[MEAM (force field)] face-centered cubic cobalt (111) surface, t_film = 18.3 Å: surface energy = 2.09 J/m² [experiment: Co (Fm-3m): mean surface energy 1.95 J/m² (solid at melting point)]
[GGA-PBEsol] rock-salt TiN in Fm-3m, (001) surface, 16.8 Å film: surface energy = 1.51 J/m²
[revPBE] body-centered cubic tungsten (110) surface, t_film = 8.9 Å (remark: doubtful: it includes the strain energy of another functional's geometry): surface energy = 3.10 J/m² [experiment: W (bcc, Im-3m): mean surface energy 2.8 J/m²]
[GGA-PBEsol] trigonal TiMoN₂ (10-10) surface in No. 164, t_film = 9.9 Å (remark: doubtful: it includes the strain energy of another functional's geometry): surface energy = 2.17 J/m²
[LDA] monoclinic CoPtNi₂Si₄ (100) surface in No. 11, t_film = 7.7 Å (remark: doubtful: it includes the strain energy of another functional's geometry): surface energy = 2.01 J/m²
[PET-OMat-S (machine-learned potential)] SrRu2As2 in I4/mmm, (100) surface, 8.3 Å film: surface energy = 1.24 J/m²
[GGA-PBE] C54 TiSi2 in Fddd, (001) surface, 10.6 Å film (remark: doubtful: it includes the strain energy of another functional's geometry): surface energy = 1.88 J/m²
[LDA] trigonal silver indium selenide (11-20) surface in No. 156, t_film = 6.4 Å: surface energy = 0.33 J/m²
[r²SCAN] D023 zirconium trialuminide (100) surface, t_film = 4.0 Å: surface energy = 1.81 J/m²
[GGA-PBE] α-quartz SiO2 in P3121, (0001) surface, 9.1 Å film (remark: doubtful: it includes the strain energy of another functional's geometry): surface energy = 2.23 J/m² [experiment: SiO2 (quartz, P3121): mean surface energy 0.78 J/m² (powder)]
[PET-MAD-S 1.6 (machine-learned potential)] monoclinic Ru₂GeSi (001) surface in No. 4, t_film = 9.7 Å: surface energy = 2.35 J/m²
[PET-OMat-S (machine-learned potential)] trigonal HfTa₂C₃ (10-10) surface in No. 164, t_film = 11.0 Å: surface energy = 3.46 J/m²
[GGA-PBEsol] trigonal GaSc₂N₃ (10-10) surface in No. 164, t_film = 8.2 Å (remark: doubtful: it includes the strain energy of another functional's geometry): surface energy = 2.78 J/m²
[r²SCAN] MnP-type platinum silicide (001) surface, t_film = 9.0 Å (remark: doubtful: it includes the strain energy of another functional's geometry): surface energy = 1.61 J/m²
[r²SCAN] CsGeBr2Cl in Cm, (010) surface, 8.0 Å film: surface energy = 0.09 J/m²
[PET-OMAD-S (machine-learned potential)] orthorhombic ScInN₂ (010) surface in No. 65, t_film = 4.6 Å: surface energy = 1.06 J/m²
[MACE-MPA-0 (machine-learned potential)] monoclinic Sc₂In₂AlN₅ (100) surface in No. 12, t_film = 4.6 Å: surface energy = 2.11 J/m²
[EAM (force field)] trigonal Al₂Cu (10-10) surface in No. 164, t_film = 10.0 Å: surface energy = 1.24 J/m²
[GGA-PBEsol] orthorhombic barium metatantalate (100) surface in No. 55, t_film = 12.2 Å: surface energy = 0.81 J/m²
[PET-MAD-S 1.6 (machine-learned potential)] alpha-cristobalite-like CO2 in P41212, (100) surface, 6.0 Å film: surface energy = 0.17 J/m²
[r²SCAN] monoclinic TaVO₅ (010) surface in No. 11, t_film = 3.7 Å: surface energy = 0.60 J/m²
[PET-OMat-S (machine-learned potential)] orthorhombic dinickel germanide (001) surface, t_film = 7.3 Å: surface energy = 1.61 J/m²
[SevenNet-0 (machine-learned potential)] tetragonal ditantalum silicide (101) surface in No. 140, t_film = 5.9 Å: surface energy = 2.38 J/m²
[WC] orthorhombic chromium tantalate (100) surface in No. 31, t_film = 6.1 Å (remark: doubtful: it includes the strain energy of another functional's geometry): surface energy = 1.26 J/m²